At the PET-MAD (a learned potential, unrelaxed) level, boron in place of germanium at site 9, coordinated to 7 Ti and 1 Si, inside the amorphous Ti₀.₃₃(Si,Ge)0.67 layer contacting the Si₀.₅Ge₀.₅ substrate (sample 2) shows an energy of segregation from the bulk of -0.313 eV.
According to HSE06 + spin-orbit coupling, S for Ge in the film (site 10, with 8 Ti and 1 Si as neighbours) at a contact of amorphous Ti0.62(Si,Ge)0.38 on Si0.5Ge0.5, sample 1 has an energy of segregation from the bulk of -3.40 eV and an electron SBH shift of 0.0126 eV.
At the HSE06 + spin-orbit coupling level, S_Si at the a-Ti₀.₅₀Si₀.₅₀/Si contact (sample 11, plane 2, site 1, neighbours: 1 Ti, 4 Si) shows an energy of segregation from the bulk of -1.56 eV and an electron SBH shift of -0.0988 eV.
At the PET-MAD (a learned potential, unrelaxed) level, substitutional As on Si site 1 (1 Ti and 3 Si neighbors) in the film of the amorphous Ti₀.₅₀Si₀.₅₀/Si contact (sample 4) shows an energy of segregation from the bulk of -0.357 eV.
According to r2SCAN (unrelaxed), substitutional B on Si site 1 of plane 3, with 4 Si nearest neighbors, in sample 3 of an amorphous Ti₀.₅₀Si₀.₅₀ contact to Si has an energy of segregation from the bulk of -1.13 eV and an electron SBH shift of 0.341 eV.